First-principles data

formula & symmetry & method & electron effective mass [electron masses] \\
\hline
hexagonal magnesium germanium nitride (MgGeN$_2$) & P6$_3$/mmc, no. 194 & OFR2 & 0.19 \\
trigonal Li$_2$SrSe$_2$ & P-3m1, no. 164 & DFT-PBEsol & 0.62 \\